DFT results

At the DFT-PBEsol level, ordered CsCuCdSe₁.₅S₀.₅ (Cm) (remark: doubtful: the cell and its end members may not have kept one structure) shows an energy of mixing from CsCuCdSe2 and CsCuCdS2 in the Cmme structure of 1.352 meV/atom.